r2SCAN on r2SCAN+rVV10 geometries predicts that a surface Pd atom (bonded to 9 Pd, and to O of the adsorbate; level with the adsorbate-free surface's top heavy atom; one of 6 alike) beside reacted O3 (split into O2 (on Pd) and O (on Pd)) on Pd(111) (clean surface) (0.95 nm⁻² coverage) (remark: other products may be lower) has a Bader atomic charge q(Pd) in the electronic ground state of 0.24 e, a final-state Bader charge of Pd, including the core-hole charge of 0.34 e and a highest minus lowest initial-state Pd 3d5/2 core-level shift (CLS) among like atoms of 0.46 eV. DD-PBE0 on HSE06 geometries predicts that the Ti-Ge pair (Ti_Zr–Ge_Zr) in monoclinic ZrO2 (charge +1, spin 1/2, about C1 symmetry, nucleus: Ge with 5 O at 1.86 to 1.97 Å, part of the defect, 2.82 Å from the atom with the most spin) (remark: a lower, rearranged state exists; the isotropic part lacks core polarization) has an isotropic ⁷³Ge hyperfine constant of 4.33 MHz and a uniaxial part (A∥ − A_iso)/2 of the Ge-73 hyperfine tensor of 0.14 MHz. DFT (r2SCAN) gives Se-substituted AlP (F-43m, 3.12% Se occupancy on the P site, 7.6×10²⁰ cm⁻³) (periodically repeated neutral dopants, lattice constants fixed at the undoped r2SCAN values, no SOC) (remark: not checked against measurements) a ΔE_VBM (doped minus undoped, host cores aligned) of -0.058 eV, a VBM spectral weight of 99 %, a Se character of the VBM of 1.3 %, a dopant-induced CB edge shift (host-core reference) of -0.045 eV, an unfolded spectral weight of the conduction band minimum of 99 % and a proportion of the CBM wavefunction residing on Se of 2.0 %. TASK gives N vacancy close to the Si(111)/Si3N4 interface (layer: amorphous Si3N4, distance from interface 1: 5.4 Å, bonded atoms: 3 Si) (remark: one site in one model; one charge is only metastable; the defect moves or rebonds away from this site; the same calculation in HSE06 missed its lab check) an ε(0/-1) − E_VBM, Si of -0.69 eV. harmonic transition-state theory on RPBE//rev-vdW-DF2 gives the dissociation step H2(a) → 2 H(a) over Mo(321) with an adlayer of 9.0 CO per nm² (slab cell with a surface area of 1.11 nm²) (remark: the layer has a lower arrangement that the search missed; the search may have missed a lower arrangement of the layer) a lg(k_fwd/s⁻¹) at 200 °C of 8.1, a lg(k_fwd/s⁻¹) at 300 °C of 8.9, a lg(k_fwd/s⁻¹) at 400 °C of 9.5 and a common logarithm of the reaction probability per surface collision from the gas phase at 300 °C, layer blocking not included of -6.7. HSE06-D3(BJ)//r2SCAN+rVV10 with a ωB97M-V cluster correction gives the etch step (*Ge)(*Si)(*SiH)Ge(OH) + H2O(g) → (*Si)(*SiH)Ge(OH)2 + *GeH (H2O breaking the Ge-Ge back bond) on H-terminated Si0.5Ge0.5(100)-(2×1) with one H per dimer atom (Ge bound before reaction to one O (1.81 Å), two Si (2.40 and 2.47 Å) and another Ge (2.45 Å), of which the 2.45 Å bond breaks, 1.22 nm² in-plane cell) (remark: not checked against measurements; one random arrangement of the alloy) a pre-reaction adsorption energy (negative = favorable) of -0.48 eV and a relative energy of the product (separated reactants = 0) of 0.55 eV. hybrid DFT (HSE06) gives a Ta atom occupying an Al lattice site (Ta_Al) in tetragonal ordered Ga0.5Al0.5Sb (#115) (ordered alloy) a maximum stable charge state of 1 e and a lower end of the stable charge-state range of 0.00 e. r2SCAN+rVV10 predicts that the band of the Si-O stretch of OH bonded to Si (mixed with the motion of the slab's own bonds; bend of OH bonded to Si; the higher in wavenumber of 2 such; 4 modes per cell) at the reacting site before the step Ga-O-H* + HfCl4 → Ga-O-HfCl3* + HCl (earlier: GaMe3 binds at O-H and loses Me as CH4, then H2O replaces the grafted group's Me with OH, releasing CH4 (twice)) on α-cristobalite SiO2(101) with 4.9 single silanols per nm² (1.6 nm² cell) (remark: such values missed their lab check in r2SCAN+rVV10) has an intensity-weighted centroid of the harmonic frequencies of 970 cm-1 and a harmonic freq. (deuterated, H → D) of 939 cm-1. PBEsol + non-self-consistent spin-orbit coupling on rescaled r2SCAN geometries predicts that an isolated 1.83 nm thick (100) slab of tetragonal TaP (#109) (at 300 K, for charge transport in the [001] direction in a slab of 11 atomic planes) (remark: not checked against measurements; functionals differ widely on its moments) has a G_ball/W of 1.77 G₀/nm, a specific ballistic conductance G_b/A of 0.0755 ×10¹⁵ S/m², a bulk-normalized ballistic conductance per area of 3.98 and a relative conductivity σ/σ_bulk (constant-τ approximation, same τ for both) of 2.03. DFT (r2SCAN) gives an O atom (bonded to 2 In and 2 Ga at 1.85 to 2.64 Å) in In-Ga-O in the amorphous phase (In:Ga at. ratio 2:1) (pristine, quenched model 7) (remark: such values missed their lab check; a learned potential made the glass) a ¹⁷O NMR quadrupolar coupling parameter C_Q of 3.58 MHz and a η (EFG) of 0.88. r2SCAN+rVV10 gives rutile TiO2 with 1 La for Ti and 1 interstitial Li in 16 formula units (lowest arrangement found, stress-free, space group P1, the ideal rutile cell's axes a ≤ b) (remark: not checked against measurements; the rutile cell is partly reconstructed; the rutile cell can't hold a distortion that may lower it; undoped rutile TiO2 comes out much too soft; includes local shifts around the defects) an avg. Ti polar shift ∥ a of 0.025 Å, a b component of the average Ti polar displacement of 0.024 Å, a mean polar off-centring of titanium along the c axis of 0.006 Å and a polarization estimated from nominal ionic charges of 7.5 μC/cm2. PBEsol at r2SCAN's lattice predicts that the Na-B pair (Na_Mg–B_Mg) in cubic MgO (#225) (charge -1, Cs symmetry, local vibrational mode: the 3rd highest of 3) (remark: its lab check passed, but had no case like this; may lie within the host's longitudinal optical band) has an ω_harm of 762 cm-1. r2SCAN+rVV10 gives a surface Hf atom (bonded to 7 O, and to F of the adsorbate; 3.8 Å below the adsorbate-free surface's top heavy atom) beside intact adsorbed F2 on amorphous HfO2 surface with F at an areal density of 6.7 atoms/nm² (0.84 nm⁻² coverage) (remark: one small patch, and a learned potential made the glass; the surface is metastable, as it has a lower form; partly dissociated, with a bond stretched by over 18%; at best metastable, as a reacted form is lower) a min. Hf-O bond distance of 2.07 Å, a longest Hf–O bond of 2.42 Å and a Hf–F bond length to the adsorbate of 2.25 Å. PBEsol ΔSCF on r2SCAN+rVV10 geometries gives an I atom (bonded to Ti, and to Ni of the surface; one of 2 alike) of intact adsorbed TiI4 on clean NiSi(010) surface (indexed in Pnma with b as the shortest axis) (0.89 nm⁻² coverage) (remark: its lab check passed, but had no case like this; the thin slab distorts; the surface is metastable, as it has a lower form; partly dissociated, with a bond stretched by over 18%; at best metastable, as a reacted form is lower) an I 3d5/2 core-level binding energy relative to E_F (calibrated against one experimental peak) of 619.21 eV. LAK with a full core hole on r2SCAN geometries predicts that an O atom (neighbours Zn at 1.94 Å (which has 3 O), Ga at 1.95 Å (4 O), Zn at 2.02 Å (4 O), Zn at 2.14 Å (5 O); 3.47 Å from the defect) at an O vacancy (charge +2; the missing O was bonded to 1 Ga and 3 Zn; nearest metals Zn at 2.3 Å, Zn at 2.4 Å, Zn at 2.7 Å, Ga at 3.0 Å and Ga at 3.5 Å) in Ga-Zn-O in the amorphous phase (Ga:Zn at. ratio 1:2) (broadened by 1 eV, energy scale aligned to the experimental peak of ZnO) (remark: not checked against measurements; a learned potential made the glass) has a peak absorption cross section at the oxygen K edge (1st peak out of 4) of 0.95 Mb, a maximum cross-section σ_max of O K-edge absorption peak 2 of 4 of 1.07 Mb, an O K-edge NEXAFS cross section at the 3rd of 4 maxima of 0.85 Mb and an O K-edge XAS peak cross-section (peak 4 of 4) of 0.45 Mb. HSE06 on r2SCAN geometries predicts that an H atom (of a hydroxyl; nearest O at 0.990 and 1.65 Å; its O has Ga at 1.97 Å (which has 5 O), Ga at 2.08 Å (5 O), Ga at 2.11 Å (5 O)) at interstitial H (charge -1; as a hydroxyl; nearest metals Ga at 2.3 Å, Ga at 2.5 Å, Ga at 2.5 Å, Ga at 2.6 Å and Ga at 2.7 Å) in amorphous In-Ga-Zn-O (In:Ga:Zn = 1:4:1) (remark: such values missed their lab check, which had only other elements; a learned potential made the glass; it may ionize in a larger cell; metals trap two of the electrons, and in HSE06 such forms are almost never as stable as charge +1) has a C_Q(²H) of 0.208 MHz and a η (EFG) of 0.09.